formula, system, theory, remark, "ETS(covered) − ETS(clean), both relative to the gas phase [eV]"
reaction AlH3(N(CH3)3)* → AlH2(N(CH3)3)* + H* on Mo(110) precovered with 2.9 (CH3)3CN per nm², 1.75 nm² cell, RPBE//rev-vdW-DF2, the clean surface's cell may differ in width, 2.02
CH3OH(a) → CH3(a) + OH(a) on Ru(0001) precovered with 5.9 × 10¹⁴ C2H5/cm², 1.02 nm² cell, rev-vdW-DF2, "this method missed its lab check on clean surfaces' barriers; the program warned about an electronic state; a lower path, on which other bonds change too, may exist; it binds differently on the clean surface", 0.98